rev-vdW-DF2 predicts that Ru(CH2CHCHCH2)(PhEt) adsorbed on Ru(0001) precovered with 7.5 NH per nm² (1.59 nm² cell, PhEt: ethylbenzene) (remark: this method missed its lab check on clean surfaces; an adsorbate's ring lies on the surface, and has nearly left its metal; the layer has a lower arrangement that the search missed) has a chemisorption or physisorption energy (negative if bound) of -1.59 eV. rev-vdW-DF2 gives MoF6 adsorbed on Si-terminated tetragonal MoSi2(112) precovered with 3.2 N(CH3)2 per nm² (1.24 nm² cell) (remark: this method missed its lab check on clean surfaces) a chemisorption or physisorption energy (negative if bound) of -2.51 eV.